{"compound": "Si-decorated (11-23)[1-100] symmetric tilt grain boundary in hcp Ru", "system": "substituting for Ru, 1.21 solute atoms per nm²", "method": "r2SCAN meta-GGA", "nearest-neighbour Si–Ru spacing (minimum) [Å]": 2.45, "QTAIM (Bader) atomic charge of the Si solute [e]": 0.52, "segregation-induced normal expansion of the grain boundary, relative to the undecorated boundary [Å]": -0.02}
{"compound": "symmetric Σ7 (321)[-111] tilt grain boundary in RuAl (CsCl structure) decorated with Si on Al sites", "system": "1.0 solute atoms per nm²", "method": "r2SCAN meta-GGA", "nearest-neighbour Si–Ru spacing (minimum) [Å]": 2.36, "nearest-neighbour Si–Al spacing (minimum) [Å]": 2.70, "QTAIM (Bader) atomic charge of the Si solute [e]": 0.72, "segregation-induced normal expansion of the grain boundary, relative to the undecorated boundary [Å]": -0.02}